A (001) film of VCuAl (about 8 Å thick, with gold in place of the outermost copper) was studied in WC, where its E_vac − EF equals 4.96 eV.